First-principles data

[r2SCAN+U] CrF₆Li (R3̄, rhombohedral): formation energy per atom = -2.56 eV atom⁻¹
[GGA-PBE] BaIn2Se4 (Cccm): volume per atom = 32.8 A^3/atom